Calculated properties

At the HSE06 level, the (Al(Si) + Al(Si)) complex in 3C-silicon carbide (F-43m) shows a spin magnetic moment in the 0 charge state of 0 μ_B, a spin magnetic moment in the -1 charge state of 1 μ_B and a spin magnetic moment in the -2 charge state of 0 μ_B. According to HSE06, the (Ca(Al) + F(O)) complex in alpha-alumina (R-3c) has a spin magnetic moment in the +2 charge state of 2 μ_B, a spin magnetic moment in the +1 charge state of 1 μ_B, a spin magnetic moment in the 0 charge state of 0 μ_B and a spin magnetic moment in the -2 charge state of 0 μ_B. According to HSE06, the (Al(Hf) + H(i)) complex in hafnium oxide (Pca21) has a spin magnetic moment in the +1 charge state of 1 μ_B, a spin magnetic moment in the 0 charge state of 0 μ_B and a spin magnetic moment in the -2 charge state of 0 μ_B. At the HSE06 level, In on Si's site next to a vacancy of Si in diamond cubic Si (Fd-3m) shows a spin magnetic moment in the +1 charge state of 0 μ_B, a spin magnetic moment in the 0 charge state of 1 μ_B, a spin magnetic moment in the -1 charge state of 2 μ_B and a spin magnetic moment in the -2 charge state of 1 μ_B. According to HSE06, Be on Ga's site next to Ca on Ga's site in beta-Ga2O3 (C2/m) (remark: the host may rearrange around Be_Ga–Ca_Ga(+1)) has a spin magnetic moment in the +1 charge state of 1 μ_B. According to HSE06, the (Ga(Zr) + Mg(Zr)) complex in monoclinic zirconia (remark: the host may rearrange around Ga_Zr–Mg_Zr(-1)) has a spin magnetic moment in the -1 charge state of 0 μ_B. At the HSE06 level, the (C(Si) + S(O)) complex in α-quartz silica (remark: C_Si–S_O(-2) can rearrange into a lower defect; some electrons of C_Si–S_O(-2) may be the host's own; C_Si–S_O can rearrange into a lower defect; the host may rearrange around C_Si–S_O(-2)) shows a spin magnetic moment in the -2 charge state of 0 μ_B. According to HSE06, the (Si(Al) + V(N)) complex in w-aluminum nitride (remark: Si_Al–v_N(-4) may not be converged) has a spin magnetic moment in the -4 charge state of 0 μ_B. According to HSE06, the (Al(Ga) + Li(Ga)) complex in hexagonal gallium nitride (remark: another spin is within 0.1 eV) has a spin magnetic moment in the +1 charge state of 3 μ_B. According to HSE06, the (Sn(Ga) + V(As)) complex in ZB gallium arsenide (remark: Sn_Ga–v_As can rearrange into a lower defect) has a spin magnetic moment in the +2 charge state of 0 μ_B and a spin magnetic moment in the 0 charge state of 0 μ_B. According to HSE06, the (Ti(Mo) + V(Mo)) complex in 2H-molybdenum disulfide (remark: Ti_Mo–v_Mo(-3) may not be converged) has a spin magnetic moment in the -3 charge state of 1 μ_B. At the HSE06 level, As on Ge's site in rutile GeO2 (P42/mnm) shows a spin magnetic moment in the +1 charge state of 0 μ_B and a spin magnetic moment in the -1 charge state of 0 μ_B. According to HSE06, the (F(O) + Nb(Ti)) complex in rutile (titanium dioxide) (remark: sensitive to the host's soft mode) has a spin magnetic moment in the +2 charge state of 0 μ_B, a spin magnetic moment in the +1 charge state of 1 μ_B and a spin magnetic moment in the 0 charge state of 2 μ_B. At the HSE06 level, Be on Al's site next to interstitial H in zinc-blende AlAs (F-43m) shows a spin magnetic moment in the 0 charge state of 0 μ_B.